DFT results

1. orthorhombic In<sub>3</sub>PAsSb in Imm2, (100) surface, 4.3 Å thick film: LDA surface formation energy 0.53 J/m^2
2. rhombohedral ordered Ge<sub>1.5</sub>Si<sub>1.5</sub>N<sub>4</sub> in R3, neutral nitrogen vacancy (V<sub>N</sub>) (next to 3 Ge), simulation box of 28 atoms: WC net magnetic moment of the simulation cell (spin only) 0.916 μB, largest single-site spin moment (m<sub>max</sub>) 0.154 μB